According to TASK, a Si vacancy near the interface of SiO2 on Si(111) (8.0 Å into the Si from interface 1, at a site bonded to 4 Si) (remark: one site in one model; shallow levels aren't counted) has a stable charge state q for EF = EV (Si) of 0.00 e and a stable charge q with the Fermi energy at the bottom of the Si conduction band of -2 e.